Simulation summary

| crystal | case | method | remark | result |
|---|---|---|---|---|
| reaction Ru(C2H5)Cp(CO)2* → Ru(C2H5)(CO)2* + (Cp)* on Ru(10-15) precovered with 8.9 O per nm² | 1.69 nm² cell | RPBE//rev-vdW-DF2 | the layer rearranges into a higher form than its reference, and a lower one may exist; the layer has a lower arrangement that the search missed; the search may have missed a lower arrangement of the layer; DFT didn't follow the whole path | energy barrier for the surface reaction from the adsorbed initial state 2.65 eV |
| the reaction CH3CH(CH3)OH* → CH3CH(CH2)OH* + H* on Mo(110) precovered with 1.7 PhEt per nm² | 1.75 nm² cell, PhEt: ethylbenzene | RPBE//rev-vdW-DF2 | the search may have missed a lower arrangement of the layer; the reactant is unbound in this method, so this means little | energy barrier for the surface reaction from the adsorbed initial state 0.89 eV |
| the reaction AlH(CH3)2* → AlH(CH3)* + CH3* on Al-terminated θ-CuAl2(001) precovered with 1.1 iPr-amd per nm² | 1.83 nm² cell, iPr-amd: N,N'-diisopropylacetamidinate | r2SCAN+rVV10//rev-vdW-DF2 | the same calculation in rev-vdW-DF2 missed its lab check on clean surfaces' barriers | energy barrier for the surface reaction from the adsorbed initial state 0.17 eV; E$_a$,rev (from separately adsorbed products) 0.15 eV; transition-state energy referenced to the vapor-phase reactant -1.57 eV |
| reaction Ni(dmap)* → Ni* + dmap* on Al-terminated Ni2Al3(10-11) | dmap: 1-dimethylamino-2-propoxide | optB88-vdW//rev-vdW-DF2 | the same calculation in rev-vdW-DF2 missed its lab check; an earlier saddle may be higher | energy barrier for the surface reaction from the adsorbed initial state 0.79 eV |
| reaction cyclo[CH(Si)CHCHCHCH]* → (Cp)* + Si* on Co/Si-terminated CoSi2(110) | - | rev-vdW-DF2 | this method missed its lab check | energy barrier for the surface reaction from the adsorbed initial state 0.66 eV |
| Al(acac)(CH$_3$)(a) → Al(acac)(a) + CH$_3$(a) at Rh(100) | acac: acetylacetonate | rev-vdW-DF2 | this method missed its lab check | energy barrier for the surface reaction from the adsorbed initial state 0.72 eV |
| H$_2$ dissociation (H$_2$* → 2 H*) on Ir(211) with 2.2 preadsorbed acac ligands per nm² | 1.82 nm² cell, acac: acetylacetonate | optB88-vdW//rev-vdW-DF2 | the same calculation in rev-vdW-DF2 missed its lab check on clean surfaces' barriers; it may split as it lands; the saddle is mainly another motion than the bond's breaking | energy barrier for the surface reaction from the adsorbed initial state 0.23 eV |
| reaction Al(EtCp)I* → Al(EtCp)* + I* on Al-terminated NiAl(100) | - | RPBE//rev-vdW-DF2 | an adsorbate's ring lies on the surface, and has nearly left its metal; close to its periodic image, so may depend on the cell's size | energy barrier for the surface reaction from the adsorbed initial state 0.18 eV |
| reaction Zr(CH3)(Cp)* → Zr(CH3)* + (Cp)* on Al-terminated D023-ZrAl3(110) | - | rev-vdW-DF2 | this method missed its lab check | energy barrier for the surface reaction from the adsorbed initial state 2.40 eV |
| reaction dmap* → CH3N(CH3)CH2C(CH3)O* + H* on Al/Cu-terminated η2-CuAl(001) (axes b < c < a) | dmap: 1-dimethylamino-2-propoxide | r2SCAN+rVV10//rev-vdW-DF2 | the same calculation in rev-vdW-DF2 missed its lab check | energy barrier for the surface reaction from the adsorbed initial state 1.68 eV |
| splitting of adsorbed HfBr$_2$ into adsorbed HfBr and one bromine adatom on the silicon-terminated (210) face of HfSi (axis lengths b < c < a) | - | optB88-vdW//rev-vdW-DF2 | the same calculation in rev-vdW-DF2 missed its lab check | energy barrier for the surface reaction from the adsorbed initial state 1.08 eV |
| reaction SiH3CH3* → CH3* + SiH3* on Si-terminated MnP-type RhSi(011) (axes b < a < c) precovered with 4.4 CH2CHCH2 per nm² | 1.58 nm² cell | RPBE//rev-vdW-DF2 | the barrier may be too high, as the path starts above the reactants' lowest state; the layer rearranges into a higher form than its reference, and a lower one may exist; the reactant is unbound in this method, so this means little | energy barrier for the surface reaction from the adsorbed initial state 5.91 eV |
| reaction Ni(Me-amd)2* → Ni(CH3NC(CH3)NCH2)(Me-amd)* + H* on Ni/Si-terminated NiSi(111) precovered with 5.2 Cl per nm² | 1.54 nm² cell, Me-amd: N,N'-dimethylacetamidinate | r2SCAN+rVV10//rev-vdW-DF2 | the same calculation in rev-vdW-DF2 missed its lab check on clean surfaces' barriers; the layer rearranges into a higher form than its reference, and a lower one may exist; the search may have missed a lower arrangement of the layer | energy barrier for the surface reaction from the adsorbed initial state 1.03 eV; transition-state energy referenced to the vapor-phase reactant -3.24 eV; ΔE$_a$,app (covered − clean), with gas-phase reference states 0.62 eV |
| Mo(NH$_3$)(PF$_3$)$_2$* dissociation to Mo(NH$_3$)(PF$_3$)* + PF$_3$* on β-Mo$_2$N(001) (Mo/N termination) | - | optB88-vdW//rev-vdW-DF2 | the same calculation in rev-vdW-DF2 missed its lab check; the path may rise further; only an estimate, as no saddle converged; further bonds break past the saddle; the top lies below the separated reactants or products | energy barrier for the surface reaction from the adsorbed initial state 0.00 eV |
| SiH$_3$Cl* → SiH$_3$* + Cl* on the Si-terminated tetragonal MoSi$_2$(112) surface with 1.8 C$_6$H$_6$/nm² preadsorbed | 1.65 nm² cell | RPBE//rev-vdW-DF2 | the reactant is unbound in this method, so this means little | energy barrier for the surface reaction from the adsorbed initial state 0.79 eV |
| reaction Ru(PF$_3$)* → Ru* + PF$_3$* on Al/Ru-terminated RuAl(110) | - | RPBE//rev-vdW-DF2 | - | energy barrier for the surface reaction from the adsorbed initial state 0.35 eV |